First-principles data

formula  case  functional  remark  quadrupole coupling C_Q of ¹¹⁵In [MHz]
amorphous phase of InGaZnO4 (270 K/ps quench)  In atom (bonded to 6 O at 2.08 to 2.37 Å), quenched, defect-free, sample ID 6  r²SCAN with semicore states  such values missed their lab check, which had only other elements; a learned potential made the glass  238